r2SCAN run on Al2Fe15Y2 [R-3m] finished: average Y Bader charge = 1.65 e, average Fe Bader charge = -0.34 e, average Al Bader charge = 0.92 e
r2SCAN run on Cu4YCa [Imm2] finished: average Ca Bader charge = 1.34 e, average Y Bader charge = 1.64 e, average Cu Bader charge = -0.74 e
r2SCAN+rVV10 run on YLaTl2Se4 [P2/m] finished: average Tl Bader charge = 0.57 e, average La Bader charge = 1.82 e, average Y Bader charge = 1.96 e, average Se Bader charge = -1.23 e
r2SCAN+rVV10 run on Sb(SeO3)F [P21/m] finished: average Sb Bader charge = 2.16 e, average Se Bader charge = 2.11 e, average O Bader charge = -1.17 e, average F Bader charge = -0.77 e
r2SCAN+U+rVV10 run on SnMnF4 [C2] finished: average Mn Bader charge = 1.66 e, average Sn Bader charge = 1.60 e, average F Bader charge = -0.82 e
r2SCAN run on Nb6Ba3Si4O26 [P-62m] finished: average Ba Bader charge = 1.67 e, average Nb Bader charge = 2.95 e, average Si Bader charge = 3.34 e, average O Bader charge = -1.39 e
r2SCAN+rVV10 run on Ba2ZnHfTe5 [Cmc21] finished: average Ba Bader charge = 1.40 e, average Zn Bader charge = 0.56 e, average Hf Bader charge = 1.89 e, average Te Bader charge = -1.05 e
r2SCAN run on CaSc3Pt4 [P4/mmm] finished: average Ca Bader charge = 1.34 e, average Sc Bader charge = 1.68 e, average Pt Bader charge = -1.59 e
r2SCAN run on AlCu5 [Cmmm] finished: average Cu Bader charge = -0.33 e, average Al Bader charge = 1.65 e
r2SCAN run on Al5PtLa [P4/mmm] finished: average La Bader charge = 0.92 e, average Pt Bader charge = -4.48 e, average Al Bader charge = 0.71 e
r2SCAN+rVV10 run on YCu2Te3 [C2/m] finished: average Y Bader charge = 1.76 e, average Cu Bader charge = 0.14 e, average Te Bader charge = -0.68 e
r2SCAN run on NiAsP [Pmn2_1] finished: average Ni Bader charge = 0.13 e, average As Bader charge = 0.05 e, average P Bader charge = -0.18 e
r2SCAN run on CaPt3P [P4mm] finished: average Ca Bader charge = 1.46 e, average Pt Bader charge = -0.54 e, average P Bader charge = 0.17 e
r2SCAN run on Al9Pd3Ca2 [Cmcm] finished: average Ca Bader charge = 1.27 e, average Pd Bader charge = -3.51 e, average Al Bader charge = 0.89 e
r2SCAN+rVV10 run on P2TeS6 [R3] finished: average P Bader charge = 1.35 e, average Te Bader charge = 1.25 e, average S Bader charge = -0.66 e
r2SCAN+rVV10 run on C5H4LiNO3S [P-1] finished: average Li Bader charge = 0.91 e, average C Bader charge = 0.19 e, average O Bader charge = -1.44 e, average N Bader charge = -1.34 e, average H Bader charge = 0.09 e, average S Bader charge = 3.45 e
r2SCAN run on Ni5CuTe8 [F-43m] finished: average Cu Bader charge = 0.14 e, average Ni Bader charge = 0.10 e, average Te Bader charge = -0.08 e
r2SCAN run on GaMnPt2 [I4/mmm] finished: average Pt Bader charge = -0.86 e, average Mn Bader charge = 0.99 e, average Ga Bader charge = 0.72 e
r2SCAN run on La2Mg4RuAg [Amm2] finished: average La Bader charge = 1.07 e, average Mg Bader charge = 0.95 e, average Ru Bader charge = -3.40 e, average Ag Bader charge = -2.56 e
r2SCAN run on Sr2Zn2AsP2 [C2/m] finished: average Sr Bader charge = 1.43 e, average Zn Bader charge = 0.56 e, average As Bader charge = -1.20 e, average P Bader charge = -1.39 e
r2SCAN run on VFeTlS3 [P2_1/m] finished: average Tl Bader charge = 0.65 e, average Fe Bader charge = 0.91 e, average V Bader charge = 1.46 e, average S Bader charge = -1.01 e
r2SCAN+U run on Pu3PaK4O12 [Im-3m] finished: average K Bader charge = 0.85 e, average Pa Bader charge = 2.96 e, average Pu Bader charge = 2.64 e, average O Bader charge = -1.19 e
r2SCAN run on PdNi2Nb [Pmmn] finished: average Nb Bader charge = 1.35 e, average Ni Bader charge = -0.32 e, average Pd Bader charge = -0.71 e
r2SCAN+U run on UB4O8 [C2/c] finished: average U Bader charge = 2.74 e, average B Bader charge = 2.44 e, average O Bader charge = -1.56 e
r2SCAN run on Al3InAu4Sr2 [P-4m2] finished: average Sr Bader charge = 1.43 e, average Au Bader charge = -1.89 e, average In Bader charge = 0.31 e, average Al Bader charge = 1.46 e
r2SCAN+U run on W2CuLi2O8 [P-1] finished: average Li Bader charge = 0.91 e, average Cu Bader charge = 1.33 e, average W Bader charge = 3.16 e, average O Bader charge = -1.18 e
r2SCAN run on ZnCu6Sc2 [P-3m1] finished: average Sc Bader charge = 1.61 e, average Cu Bader charge = -0.48 e, average Zn Bader charge = -0.34 e
r2SCAN run on Ga4YSr [I-4m2] finished: average Sr Bader charge = 1.34 e, average Y Bader charge = 1.66 e, average Ga Bader charge = -0.75 e
r2SCAN+U run on NaMoS2O8 [P-3] finished: average Na Bader charge = 0.94 e, average Mo Bader charge = 2.14 e, average S Bader charge = 4.09 e, average O Bader charge = -1.41 e
r2SCAN+U run on CaNiO3 [R-3c] finished: average Ca Bader charge = 1.61 e, average Ni Bader charge = 1.51 e, average O Bader charge = -1.04 e
r2SCAN+rVV10 run on Cu2Bi2CaO4Se2 [I4/mmm] finished: average Ca Bader charge = 1.62 e, average Bi Bader charge = 1.83 e, average Cu Bader charge = 0.44 e, average O Bader charge = -1.23 e, average Se Bader charge = -0.61 e
r2SCAN run on PaCs5F9 [Cmc2_1] finished: average Cs Bader charge = 0.91 e, average Pa Bader charge = 2.92 e, average F Bader charge = -0.83 e